Compound; Symmetry; System; Theory; Computed minimum direct energy gap [eV]
trigonal Ag2CaSeTe; P3m1, #156; -; HSE03; 1.059
rhombohedral CuCNSe; R3m, #160; fixed CuCNS cell; DFT-HSE06; 3.314
rhombohedral SnIn2CaO6; R3, #146; at a pressure of 12 GPa; HLE16; 3.374
monoclinic AlNbO4 (aluminum niobate); P2_1/c, #14; -; DFT-HSE06; 3.244